First-principles data

[rev-vdW-DF2] Ta(N(CH3)2)3(NH2) adsorbed on N-terminated ε-TaN(10-11): net charge of the adsorbed species by Bader analysis = -0.31 e, ΔWF on adsorption, 1.96 nm² per adsorbate = -0.88 eV, highest harmonic vibrational frequency of the adsorbate = 3465 1/cm
[ωB97M-V//ωB97X-D3(BJ)] gaseous SiCl2(dmp), name: dichloro(3-dimethylaminopropyl)silicon (remark: not checked against measurements): adiabatic electron affinity for forming the anion as weakly bound fragments = 2.03 eV
[HISS] a Si dangling bond (backed by two C and one N) near the interface of nitrided SiO2 on 4H-SiC(11-20), 0.6 Å into the 4H-SiC from interface 2, total charge 0, reaction: Si• + H2 → Si-H + H (remark: one path at one site in one model; the end was held apart, and is no minimum; a doubtful saddle; no saddle lies above both ends; the same calculation in HSE06 missed its lab check): reverse energy barrier = 0.00 eV
[r2SCAN+rVV10] polar Pca2₁ phase of ZrO₂ with 6.25 cat.% Ti, (001) film at +2% biaxial strain, one quasi-random Zr30Ti2O64 cell, uniform polarization reversal with oxygen crossing the cation planes, through Pbcm: mean anion displacement relative to the cations = 0.780 Å, average dynamical charge per anion along the switching path = -2.07 e
[transition-state theory on rev-vdW-DF2//r2SCAN+rVV10] amorphous Al₂O₃ film surface with an areal OH density of 7.2/nm², reaction O-[C2H6ClSi]* + MoO2Cl2 → O-MoO2Cl* + [C2H6ClSi]Cl at a full inhibitor layer of dichlorodimethylsilane (bound by SiMe2Cl2 + H* → SiC2H6Cl* + HCl; 3.6 per nm²), 1.11 nm² cell, gas at 10 Pa (remark: not checked against measurements; one patch of a glass that a learned potential made; the slab has a lower form; with estimated vibrations): Arrhenius activation energy Ea with the adsorbed state as initial state, T = 400 °C = 2.16 eV, lg(k/s⁻¹) for the reaction starting from the adsorbed state, 400 °C = -3.8, log10 kr (reverse reaction, kr in s⁻¹) at 400 °C = 8.8, log10 γ (γ = reaction probability per collision) at 400 °C = -18.6
[HSE06 on r2SCAN geometries] indium arsenide (space group F-43m), slip by 1/6[11-2] on (111), in the glide set, with 10×10²⁰ free electrons per cm³ (remark: not checked against measurements; the cell has little or no gap): γus (normal relaxation only) = 1034 mJ/m², GSFE at full slip (normal relaxation only) = 37.9 mJ/m²
[HSE06 ΔSCF on r2SCAN+rVV10 geometries] bare, unpassivated amorphous InGaZnO₄, N atom (in C6H16NSi; bonded to 2 C and Si, and to Ga of the surface) of reacted SiH3(NiPr2) (split into C6H16NSi (on Ga and O) and H (on Zn)), coverage 0.86 per nm² (remark: its lab check passed, but had no case like this; one small patch, and a learned potential made the glass; other products may be lower): N 1s core ionization energy (relative to the vacuum level of the surface with no adsorbate, calibrated using one experimental peak) = 405.80 eV
[DFT (PBEsol)] t-phase HfO₂ (P42/nmc) with 3.12% Cd (cation-site basis) and 1.56% compensating O vacancies (O-site basis), stress-free, one quasi-random Hf31CdO63 cell (remark: not checked against measurements; the tetragonal cell has distorted in this method): shortest pseudocubic lattice parameter = 5.059 Å, pseudocubic lattice parameter bpc, with apc ≤ bpc ≤ cpc = 5.066 Å, longest pseudocubic lattice parameter = 5.168 Å
[HSE06 on r2SCAN geometries] amorphous In-Ga-O with In:Ga = 3:1, In atom (bonded to 5 O at 2.08 to 2.20 Å), defect-free, quenched sample 3 (remark: such values missed their lab check, which had only other elements; a learned potential made the glass): ¹¹⁵In nuclear quadrupole coupling constant (C_Q) = -191 MHz
[DFT (PBEsol)] hcp cobalt, single vacancy (V_Co): defect-induced change in total magnetic moment = -0.9 Bohr magnetons
[DFT (r2SCAN)] lithium niobate (space group R3c), LiNbO3-type structure, in biaxial tension in (10-10), equal strains in the plane, free along its normal: average in-plane true stress at 6.9% biaxial strain = 10.2 GPa, average in-plane true stress at 8% biaxial strain = 10.1 GPa, average in-plane true stress at 10% biaxial strain = 9.01 GPa
[HSE06 ΔSCF on r2SCAN+rVV10 geometries] a-SiO₂ (4.1 Si-CH₃/nm²), C atom (in a molecule with no bond to the surface; bonded to 3 H and N; one of 6 alike) of intact adsorbed ZrCp(NMe2)3, coverage 0.69 per nm² (remark: its lab check passed, but had no case like this; one small patch, and a learned potential made the glass): C 1s core ionization energy (relative to the vacuum level of the surface with no adsorbate, calibrated using one experimental peak) = 289.93 eV
[DFT (r2SCAN)] Ir₃Ta intermetallic (space group Pm-3m), slip by 1/2[110] on (001), between atomic planes 1.95 Å apart: Burgers vector magnitude of the slip = 2.757 Å
[ωB97M-V/SMD//B3LYP-D4] Si-O bond cleavage in SiH₃-OH by HF₂⁻ in aqueous solution, 3 further explicit waters, etchant at 1 mol/L, associative path (remark: this method missed its lab check): Gibbs free energy barrier at 25 °C (largest rise from the reactants or any preceding minimum) = 57.3 kJ/mol, lg(k/s⁻¹) per bond from Eyring theory at 25 °C and c(etchant) = 1 mol/L = 2.8, common logarithm of the per-bond second-order rate constant k2 in L mol⁻¹ s⁻¹ (Eyring theory, 25 °C, infinite dilution) = 2.8
[DFT (PBEsol)] TiRuGe (space group Ima2), r2SCAN structure, axes c < a < b: average carrier speed at the Fermi level = 2.37 ×10⁵ m/s
[LAK on r2SCAN geometries] amorphous In-Ga-Zn oxide (In:Ga:Zn = 5:1:6), O atom (bonded to 3 In at 2.09 to 2.10 Å), defect-free, quenched sample 3 (remark: such values missed their lab check; a learned potential made the glass): ¹⁷O QCC (C_Q) = 4.15 MHz